- O interstitial in 2:1:1 (In:Ga:Zn) amorphous In-Ga-Zn oxide, at a site where it rests at charge 0 as a peroxide ion, with O bonded to In at 2.25 Å, In at 2.27 Å, In at 2.28 Å, and O bonded to In at 2.15 Å, In at 2.59 Å, Fermi level at the conduction band minimum, against ½O2: DD-PBE0 (remark: a learned potential made the glass; not checked against measurements, and a related check on crystals missed; one site in one model) defect formation energy E^f[X^q] for q = 0 1.14 eV, defect formation energy E^f[X^q] for q = -2 -2.11 eV
- porous methylated silica glass (SiCOH) containing two CH3 groups per three Si (modeled by Si27C18O45H54), reaction Si-O + HF → Si-F + H-O of one molecule with one Si-O bond, in the cleavage product of one 1.64 Å bond selected for a low saddle-point energy, between the attacked Si (bonded to 3 O, 1 C) and the leaving O (bonded to 2 Si, bond angle 128°): r²SCAN+rVV10 (remark: the glass is a bond-switching model) net Bader charge of the silicon atom under attack 3.16 e, AIM charge on the departing oxygen atom -1.47 e, Bader effective charge of the F atom originating from the molecule -0.85 e, atoms-in-molecules (AIM) net charge of the transferred hydrogen 0.66 e
- β-Si3N4(0001) with NH2 and NH coverages of 6.0 and 6.0 nm⁻², band of the N-H stretch of weakly hydrogen-bonded NH bonded to two Si (9 modes per cell), computational cell 1.5 nm² in area: r²SCAN+rVV10 bond length averaged over the stretching bonds 1.021 Å, Cartesian harmonic force constant k coupling the two atoms along their bond 38.1 eV/Å², hydrogen-bonded H···N separation 2.24 Å
- amorphous In-Ga-Zn-O (In:Ga:Zn = 3:1:1), O atom (bonded to 1 In and 2 Ga; to 1 In, 1 Ga and 1 Zn without the defect; 2.66 Å from the defect) at an O vacancy holding two H (charge 0; as two H on metals; the missing O was bonded to 2 In and 2 Zn; nearest metals Zn at 1.9 Å, In at 2.2 Å, Zn at 2.5 Å, In at 2.5 Å and Zn at 3.0 Å): HSE06 on r²SCAN geometries (remark: such values missed their lab check; a learned potential made the glass) oxygen-17 quadrupolar coupling C_Q 5.80 MHz
- freestanding (011)-oriented ZrO2 thin film 8 cation layers thick, cut from the ferroelectric orthorhombic Pca2_1 phase, polar axis along c, NH substituted for O, 1 per face per 38 Å² cell, face polarity as cut: r²SCAN+rVV10 (remark: not checked against measurements; the film left that phase as it relaxed, and what it became depends on the search; sensitive to the arrangement of H) vacuum level step across the film (positive-polarization side minus negative-polarization side) 0.00 eV
- F-43m InAs with [Zn_In] = 1.1×10²¹ cm⁻³ (6.25% of In sites), regular array of uncharged dopant atoms, r2SCAN+rVV10-optimized cell of the undoped host, spin-orbit effects omitted: LAK on r²SCAN geometries (remark: not checked against measurements) folding-corrected band slope dE/dk at the Fermi surface relative to the undoped band's 0.99, unfolded spectral weight at the Fermi level 95 %, Zn contribution to the band at the Fermi level 3.3 %, fraction of the band on the replaced host atom prior to doping, at the Fermi surface 1.8 %
- an isolated pair of neutral Tc and Pb atoms, lowest electronic state found, head-on collision, by centre-of-mass energy: scalar-relativistic LDA (remark: not checked against measurements; lacks spin-orbit coupling, which matters here) minimum approach distance at an energy of 1 eV 1.961 Å, minimum approach distance at an energy of 3 eV 1.894 Å, minimum approach distance at an energy of 10 eV 1.744 Å, minimum approach distance at an energy of 30 eV 1.529 Å, minimum approach distance at an energy of 100 eV 1.248 Å
- BuPO3H2 adsorbed on amorphous SiO2 with 2.1 OSiMe3 and 2.1 OH per nm², molecularly adsorbed at 0.69 per nm²: r²SCAN+rVV10 (remark: one small patch, and a learned potential made the glass; the surface is metastable, as it has a lower form) O-H(surf)···O hydrogen bond length (shortest, H···O) 1.56 Å, largest Δd(O-H) on adsorption 0.035 Å, largest Δd(P-O) on adsorption -0.028 Å
- cleavage of the Si–N bond of the silicon nitride cluster model Si(NHSiH3)2F-NHSiH3 by H2SO4 in aqueous solution, reactants plus 3 explicit H2O, preformed etchant complex conc. 1 M, associative mechanism: r²SCAN-D4/SMD//B3LYP-D4 (remark: this method missed its lab check; another path, with a much lower barrier, may be taken instead; ωB97M-V's Si-N barriers are far below those from measured etch rates) Gibbs energy of activation at 25 °C taken as the largest increase from the reactants or any preceding minimum 26.0 kJ/mol, log10 of the pseudo-first-order Eyring rate constant per bond in s⁻¹ at 25 °C and 1 mol/L preassociated etchant 8.2
- amorphous Ga-Zn oxide (Ga:Zn = 2:1): HISS (remark: a learned potential made the glass; larger cells give narrower gaps) computed energy gap including band-tail states 4.05 eV
- N adatom on Co(0001): r²SCAN+rVV10//rev-vdW-DF2 (remark: the same calculation in rev-vdW-DF2 missed its lab check) formation energy relative to NH3(g) and H2(g) 0.83 eV
- one tungsten atom adsorbed on a 1T-phase HfS2 monolayer: HSE06+D3(BJ)//r²SCAN+rVV10 (remark: the same calculation in r2SCAN+rVV10 missed its lab check on metal adatoms) E_ads (vs. isolated atom, negative = bound) -4.482 eV